First-principles data

With r2SCAN+rVV10, we obtain for a Cl atom (bonded to Si, and to Ru of the surface; one of 2 alike) of intact adsorbed SiCl4 on clean (110)-oriented RuAl surface (surface coverage 1.00 nm⁻²) (remark: at best metastable, as a reacted form is lower) a bond length Cl-Si of 2.05 Å, a bond length Cl-Ru (to the surface) of 2.61 Å and a height above the adsorbate-free surface's top heavy atom of 2.7 Å.

Calculations on a Cl atom (in CH3Cl2Si; bonded to Si, and to Ir of the surface) of reacted SiMeCl3 (split into CH3Cl2Si (on Ir) and Cl (on Ir)) on bare Ir(111) (coverage 0.98 per nm²) with r2SCAN+rVV10 (remark: other products may be lower) yield a bond length Cl-Si of 2.20 Å, a bond length Cl-Ir (to the surface) of 2.51 Å and a height above the adsorbate-free surface's top heavy atom of 2.6 Å.

Calculations on a Cl atom (in ClSi; bonded to Si) of reacted SiCl2 (split into ClSi (on Rh) and Cl (on Rh)) on adsorbate-free Rh(111) (surface coverage 1.01 nm⁻²) with r2SCAN+rVV10 (remark: other products may be lower) yield a bond length Cl-Si of 2.03 Å and a height above the adsorbate-free surface's top heavy atom of 3.7 Å.

Calculations on a Cl atom (in ClH2Si; bonded to Si) of reacted SiH2Cl2 (split into ClH2Si (on Si) and Cl (on Si)) on p(2×2) asymmetric-dimer reconstruction of clean Si(100) (surface coverage 0.85 nm⁻²) with r2SCAN+rVV10 (remark: other products may be lower) yield a bond length Cl-Si of 2.08 Å and a height above the adsorbate-free surface's top heavy atom of 1.7 Å.